Computed values

compound & space group & functional & result \\
\hline
Sr2Zn2O2TeS & P3m1 & r²SCAN & ε$_{inf}$ 4.99; ionic part of the relative permittivity 6.01; index of refraction 2.23; optical anisotropy Δn 0.259; below-gap reflectance 0.145; optical polarizability 23.2 Å³ per formula unit \\
N1 Ni1 O1 Sc1 & #123 & HSE & ε$_{inf}$ 6.71; index of refraction 2.59; optical anisotropy Δn 0.114; below-gap reflectance 0.196; optical polarizability 6.39 Å³ per formula unit \\
Al7 Te10 & #155 & HSE & ε$_{inf}$ 6.88; index of refraction 2.62; optical anisotropy Δn 0.072; below-gap reflectance 0.201; optical polarizability 86.4 Å³ per formula unit \\
Ag2 Mg1 P2 S6 & #15 & HSE & ε$_{inf}$ 5.47; index of refraction 2.34; optical anisotropy Δn 0.368; below-gap reflectance 0.161; optical polarizability 32.6 Å³ per formula unit \\
Pb1 S2 & #205 & HSE & ε$_{inf}$ 7.92; index of refraction 2.81; optical anisotropy Δn 0.000; below-gap reflectance 0.226; optical polarizability 13.6 Å³ per formula unit \\
Cs1 In3 & #119 & r²SCAN & ε$_{inf}$ 36.2; ionic part of the relative permittivity 4.81; index of refraction 6.01; optical anisotropy Δn 1.578; below-gap reflectance 0.511; optical polarizability 31.5 Å³ per formula unit \\
Nb2 S9 & #2 & r2SCAN and r2SCAN+rVV10 & ε$_{inf}$ 6.49; ionic part of the relative permittivity 0.72; index of refraction 2.55; optical anisotropy Δn 0.632; below-gap reflectance 0.190; optical polarizability 38.1 Å³ per formula unit \\
Nb1 Nd1 O4 & #15 & r²SCAN & ε$_{inf}$ 4.40; ionic part of the relative permittivity 16.2; index of refraction 2.10; optical anisotropy Δn 0.102; below-gap reflectance 0.126; optical polarizability 10.2 Å³ per formula unit \\
B2 Ba1 Hf1 O6 & #167 & HSE & ε$_{inf}$ 3.07; index of refraction 1.75; optical anisotropy Δn 0.124; below-gap reflectance 0.075; optical polarizability 12.7 Å³ per formula unit \\
O4 Ta1 Ti1 & #65 & PBEsol+U & ε$_{inf}$ 5.62; ionic part of the relative permittivity 60.5; index of refraction 2.37; optical anisotropy Δn 0.399; below-gap reflectance 0.165; optical polarizability 10.0 Å³ per formula unit \\
SrCrP2O7 & P21/c & r2SCAN+U and PBEsol+U & ε$_{inf}$ 3.00; ionic part of the relative permittivity 4.30; index of refraction 1.73; optical anisotropy Δn 0.031; below-gap reflectance 0.072; optical polarizability 13.5 Å³ per formula unit \\
Ag1 As1 O6 Pd1 & #163 & HSE & ε$_{inf}$ 18.4; index of refraction 4.29; optical anisotropy Δn 0.891; below-gap reflectance 0.387; optical polarizability 20.1 Å³ per formula unit \\